Calculated properties

| crystal | symmetry | system | functional | volume [Å³/atom] |
|---|---|---|---|---|
| TiVMnFe | P4mm, #99 | at 10 GPa | GGA-PBEsol | 11.5 |